Calculated properties

* Zn6S5Se (space group C2/m): r²SCAN volume 16.6 Å³ per atom
* ScIrRh6 (space group Fm-3m): GGA-PBEsol (remark: without LO-TO splitting) highest optical phonon frequency at Γ 265 cm^-1